Computed values

Q: What does HSE06-D3(BJ)//r2SCAN+rVV10 give for the etch step (*O)3Si(OH) + HF(g) + NH3(g) → (*O)2SiF(OH) + *OH + NH3(g) (HF breaking the Si-O back bond, with NH3 as the proton's relay) on amorphous SiO2 with 1.4 free OH per nm² (at the Si that starts bonded to O at 1.62, O at 1.63, O at 1.65 and O at 1.66 Å, whose 1.66 Å bond breaks, 1.45 nm² cell) (remark: r2SCAN+rVV10 missed its lab check on barriers; a higher saddle may lie on the way; one patch of a glass that a learned potential made; one site of one small amorphous model; the saddle covers only a later part of the step; the saddle may be that of another motion; the surface is metastable, as it has a lower form)?
A: The kinetic barrier from the starting point of the reaction pathway is 0.28 eV and the E(TS) − E(separated reactants) is -1.40 eV.